First-principles data

r²SCAN run on Sc3Pd2Ni (P4/mmm), -3% strain applied along the [110] axis finished: lowest ω_opt(Γ) (< 0 if imaginary) = 72.49 cm-1
PET-OMat-S+D3(BJ) (machine-learned potential) run on Ba3HfZrTiO9 (P3m1), biaxial ε∥ = +2%, (0001) plane (remark: without LO-TO splitting) finished: highest-frequency Γ mode without LO–TO splitting = 742 cm-1
RPA@r²SCAN run on ordered Zr0.75Ti0.25F2 (R3m) finished: mixing energy relative to TiF2 and ZrF2 in the R3m structure = 16.81 meV/atom
optB88-vdW run on Cu3Cd (Pm-3m), at the lattice parameters of Au3Cd (remark: doubtful) finished: average vF = 10.23 10⁵ m/s